DFT results

With r2SCAN + spin-orbit coupling, we obtain for holes in the valence band of antifluorite disodium telluride a peak relaxation-time-normalized power factor at 300 K of 13 ×10¹⁰ W/(m K² s), a peak relaxation-time-normalized power factor at 600 K of 35 ×10¹⁰ W/(m K² s) and a peak relaxation-time-normalized power factor at 900 K of 51 ×10¹⁰ W/(m K² s).